First-principles data

HSE06 gives ordered Hg0.75Cd0.25Te [P-43m] a theoretical direct band gap of 0.33 eV and a theoretical electronic band gap Eg with SOC included of 0.00 eV.
strained cells' stresses (r²SCAN) predicts that BeCu2GeS4 [I-4] (temperature: 600, bands: hse06, carriers: holes, doping: 19) has an AMSET input longitudinal modulus of 149 GPa.
r²SCAN, static, by perturbation theory gives chalcopyrite In0.5Ga0.5P a static SHG d_max (parallel polarizations) of 64.26 pm/V and a static powder d_eff of 47.03 pm/V.
HSE06+D3 predicts that Li2SiS3 [Cmc21] has a theoretical direct band gap of 4.38 eV, a calculated density of 2.08 g/cc and an energy above the lowest-energy combination of other phases of -16 meV atom⁻¹. In experiments on it, the density is 1.97 g/cm³ (equilibrium orthorhombic, calculated from lattice parameters).
r2SCAN predicts that the sodium arsenide NaAs [P2_12_12_1] has a theoretical Kane energy parameter of the lowest vertical band-to-band transition of 1.01 eV.
HSE06 predicts that SrCl2·6H2O [P321] has a theoretical direct band gap of 6.51 eV.
r2SCAN gives TmRu2 [P63/mmc] a calculated density of 12.00 g/cc, an energy above the lowest-energy combination of other phases of -93 meV atom⁻¹ and a density of states at the Fermi level of 0.99 per eV per atom.
HSE06 predicts that Ga4Al2O9 [C2/m] has an enthalpy of formation of -2.35 eV per atom.